Calculated properties

With r2SCAN meta-GGA, we obtain for MoTiCN in R3m, no. 160 (at 7.5 GPa) a lowest optical phonon at the zone centre (negative if imaginary) of 170.9 cm⁻¹.

Calculations on ScGe in Cmcm, no. 63 (+0.8% biaxial strain in the (001) plane) with PET-MAD-S 1.6 (machine-learned potential) yield a lowest optical phonon at the zone centre (negative if imaginary) of 111.2 cm⁻¹.

Calculations on IrN2 in P21/c with DFT (PBEsol) yield a lowest optical phonon at the zone centre (negative if imaginary) of 176.5 cm⁻¹.

With PET-OMat-S (machine-learned potential), we obtain for NiAu in P4/nmm (at 4 GPa) a lowest optical phonon at the zone centre (negative if imaginary) of 76.49 cm⁻¹.

Calculations on TaW₅ in Cmmm, no. 65 (at 3 GPa) with DFT (PBEsol) yield a lowest optical phonon at the zone centre (negative if imaginary) of 150.8 cm⁻¹.

With SevenNet-0 (machine-learned potential), we obtain for Hf₃Pb in Cmcm, no. 63 (remark: doubtful) a lowest optical phonon at the zone centre (negative if imaginary) of 42.06 cm⁻¹.

Calculations on KCu₂SbSe₄ in I4̄2m, no. 121 with HSE06 hybrid DFT yield a lowest optical phonon at the zone centre (negative if imaginary) of 27.69 cm⁻¹.

Calculations on Sr2AuO2Br in R-3m with DFT (PBEsol) yield a lowest optical phonon at the zone centre (negative if imaginary) of 53.70 cm⁻¹, a mean electronic relative permittivity of 3.984, a long-wavelength refractive index (mean over directions) of 1.996 and a birefringence (extraordinary less ordinary index) of -0.003.